Computed values

formula	space group	functional	reciprocal of the direction-averaged inverse hole effective mass [m_0]
VTa3O10	Pm, monoclinic	PBE	3.147